Calculated properties

- TaSbO5 (space group P2/m), -1.2% biaxial strain in the (001) plane: PET-MAD-S 1.6 (machine-learned potential) average volume per atom 12.0 Å³ per atom